First-principles data

Crystal; Case; Theory; Remark; Result
reaction Rh(EtCp)(chd)* + O* → Rh(cyclo[CH2CHCHCHCHCH])(EtCp)* + OH* on Rh(111); chd: 1,3-cyclohexadiene; harmonic transition-state theory on RPBE//rev-vdW-DF2; -; "log10 of the forward rate constant in s⁻¹ (200 °C, per site at unit coverages) -1.3; log10 of the forward rate constant in s⁻¹ (300 °C, per site at unit coverages) 1.2; log10 of the forward rate constant in s⁻¹ (400 °C, per site at unit coverages) 2.9; log10 of the backward rate constant in s⁻¹ (300 °C, per site at unit coverages) -4.3"
gas-phase F-loss channel [CF₃Cl]⁺ → [CF₂Cl]⁺ + F; -; ωB97M-V//ωB97X-D3(BJ); not checked against measurements; dissociation energy at 0 K 1.41 eV